Crystal  System  Method  Remark  Integrated spin density in charge state -3 [μ_B]  d(La–O), shortest bond of the La atom, q = -3 [Å]  IAO charge of the La atom, charge state -3 [e]
polar-face SiO2/4H-SiC structure with one Si atom near the interface replaced by La  C-coordinated site (CN = 4) in 4H-SiC, d = 0.9 Å from interface 2, (000-1) C face in contact with SiO2  hybrid DFT (HSE06)  one site in one model; its depth differs with its charge  0.00  2.103  1.22